formula, case, method, remark, ionization potential [eV]
AlGa5Se6, ultrathin sheet, GGA-PBE, doubtful, 5.77
GeSe, ultrathin sheet, r²SCAN, doubtful: it relaxed to a cell whose proportions differ from the given one's by over 8%, 5.13
InS, ultrathin sheet, GGA-PBE, -, 6.36
GaTe, "sheet, +1% uniaxial strain in its plane, at right angles to a shortest lattice vector", PBEsol+D3(BJ), -, 5.22
PtSSe, "ultrathin sheet, strained -0.8% along both in-plane axes", MS2, doubtful, 5.82
GeWTe3, "ultrathin sheet, at the lattice parameters of GeCrTe3", HSEsol, "doubtful: the step to a band edge, which was taken from another method's bands, may not hold here", 4.63
AlBP2, sheet, PBE+D3(BJ), -, 5.33
Y2Se3, ultrathin sheet, GGA-PBE, -, 6.65
GeSb2Te4, ultrathin sheet, GGA-PBEsol, doubtful, 5.05
In2Ga2SSe3, "sheet, +4.8% biaxial strain in its plane", r²SCAN, doubtful, 6.09
InCl, ultrathin sheet, DFT-LDA, -, 5.50
CoNbS4, "sheet, +1% uniaxial strain along a shortest lattice vector", GGA-PBE, -, 5.27